Computed values

SnMg₂F₆ (P3̄1m, trigonal)
functional: HSE06
mean atomic volume: 14 Å³/atom

ordered Sr₀.₅Ca₀.₅F₂ (Pnma, orthorhombic)
functional: r²SCAN
mean atomic volume: 13 Å³/atom

TcMnSb₂O₆ (R3, rhombohedral)
functional: r²SCAN
mean atomic volume: 16 Å³/atom

AcSI (P4/nmm, tetragonal)
functional: r²SCAN
mean atomic volume: 34 Å³/atom